Computed values

Crystal	Symmetry	Method	Result
Fe2Al3Sn	Fd-3m	r2SCAN	calculated energy band gap 0.00 eV
CdHfPd2	Fm-3m	r²SCAN-L	heat of formation -0.56 eV atom⁻¹